{"formula": "iridium oxide (IrO₂)", "sg": "P4₂/mnm, No. 136", "case": "Os_O", "xc": "PBEsol on r2SCAN geometries", "remark": "not checked against measurements", "solution energy of Os relative to bulk Os and O₂ [eV]": 7.48}
{"formula": "amorphous SiO₂ with a surface OH density of 4.1 nm⁻²", "case": "reaction O-H* + O-SnMe3* → (O)2SnMe2* + CH4 (later ligand exchange; following O-H* + SnMe4 → O-SnMe3* + CH4; the grafted Sn is bonded to one O of the surface), simulation cell of area 1.45 nm²", "xc": "HSE06-D3(BJ)//r2SCAN+rVV10", "remark": "r2SCAN+rVV10 missed its lab check on barriers; may be largely strain; one patch of a glass that a learned potential made", "barrier height ΔE‡ [eV]": 1.52, "ΔE‡_rev (adsorbed products → TS) [eV]": 1.91}
{"formula": "BN", "sg": "F-43m", "case": "(100) surface, 18.0 Å slab, relaxed in the 1×1 cell, cut between atomic planes 0.90 Å apart, with B outermost on one side and N on the other, on the side cut with N outermost, for the B atom 0.75 Å below the outermost atom", "xc": "r²SCAN", "remark": "may depend on the slab's thickness", "out-of-plane displacement Δz from the bulk site (positive outward) [angstrom]": 0.04, "lateral atomic relaxation from the bulk-truncated position [angstrom]": 0.00, "net Bader charge [e]": 2.25, "nearest B–N separation [angstrom]": 1.486, "on-site magnetic moment m [μ_B]": 0.02}
{"formula": "reaction Ru(dmbd)(CO)3* → Ru(dmbd)(CO)2* + CO* on Al-terminated RuAl(100) precovered with 22.3 Ru per nm²", "case": "1.61 nm² cell, dmbd: 2,3-dimethylbutadiene", "xc": "rev-vdW-DF2", "remark": "this method missed its lab check on clean surfaces' barriers; the search may have missed a lower arrangement of the layer", "transition-state energy referenced to the vapour-phase reactant [eV]": -5.24}
{"formula": "layered hexagonal (held flat) ZnO with Ca on 25% of the cation sites", "case": "clamped to the wurtzite phase's (0001) plane at +1% biaxial strain, one quasi-random Zn36Ca12O48 cell", "xc": "GGA-PBEsol", "remark": "not checked against measurements", "a-axis lattice constant [angstrom]": 3.399, "c-axis length [angstrom]": 4.830}
{"formula": "erbium-doped TiO₂ anatase with interstitial hydrogen (1 Er in place of Ti and 1 H_int in 16 formula units)", "case": "lowest-energy arrangement found, relaxed stress-free, SG Pm, a ≤ b per the ideal anatase lattice, single domain at 0 K with strain fixed", "xc": "DFT-LDA", "remark": "the same calculation in r2SCAN+rVV10 missed its lab check; a very soft mode makes the permittivity uncertain along one axis", "average total (electronic + ionic) dielectric constant": 46.5, "total (electronic + ionic) dielectric constant along a": 54.5, "static relative permittivity along the b axis": 59.2, "static permittivity parallel to the c axis": 25.7}
{"formula": "amorphous oxide of In and Ga in the atomic ratio 1:2", "case": "In atom (with a share of the trapped electrons; neighbours O at 2.12, 2.21, 2.23, 2.34 and 2.41 Å; nearest metal In at 2.78 Å; 2.61 Å from the defect) at interstitial H (charge -1; as a hydroxyl; nearest metals Ga at 2.4 Å, Ga at 2.6 Å, In at 2.6 Å, Ga at 2.7 Å and In at 3.0 Å)", "xc": "r2SCAN ΔSCF", "remark": "not checked against measurements; a learned potential made the glass; metals trap two of the electrons, and in HSE06 such forms are almost never as stable as charge +1; without the cell's charged background, about 0.2 eV higher per unit of positive charge", "In 3d chemical shift in binding energy, referenced to the average of all In sites in the defect-free film [eV]": -0.28}
{"formula": "anatase (titanium dioxide)", "case": "Y_Ti", "xc": "HSE", "remark": "a further charge may be stable; not checked against measurements", "q_min (lowest stable charge state) [e]": -1}